First-principles data

## hydroxylated (-111) surface of monoclinic HfO<sub>2</sub> with 2.3 terminal and 2.3 bridging OH groups per nm², surface Hf atom (bonded to 6 O, and to N of the adsorbate; 1.5 Å below the adsorbate-free surface's top heavy atom; one of 2 alike) beside intact adsorbed Al(NMe2)3, surface concentration Γ = 0.76 nm⁻²
r²SCAN on r²SCAN+rVV10 geometries results
Bader charge of Hf (ground state): 2.66 e